First-principles data

At the DFT (PBEsol) level, trigonal Ti₆NO [P3̄1c] shows an average DOS within approximately ±0.4 eV of the Fermi level of 0.742 states/eV per atom.

At the optB88-vdW level, orthorhombic Sr₄Mg₂In₆Al₇Cd [Amm2] (middle dopant pair) shows an average DOS within approximately ±0.4 eV of the Fermi level of 0.275 states/eV per atom.

According to HSE06 hybrid DFT, a neutral Ti vacancy in Ti2Rh5Si [Pbam] (32-atom cell) has an average DOS within approximately ±0.4 eV of the Fermi level of 0.401 states/eV per atom.

According to DFT (PBEsol), tetragonal HfAg₃ [P4/nmm] has an average DOS within approximately ±0.4 eV of the Fermi level of 0.357 states/eV per atom.